Ba3Ti2S7 (space group I4/mmm) (at 0.5 GPa) was studied in optPBE-vdW, where its cell volume per atom equals 24.4 A^3/atom.
Within r2SCAN+SOC, BeZnTeS (space group #6) is found to have a cell volume per atom of 21.0 A^3/atom.
Sc₆IrRuPt₄ (space group #12) was studied in HSE06, where its cell volume per atom equals 17.2 A^3/atom.
Within r2SCAN+D3(BJ), TiP2O6F2 (space group P-3m1) is found to have a cell volume per atom of 12.6 A^3/atom.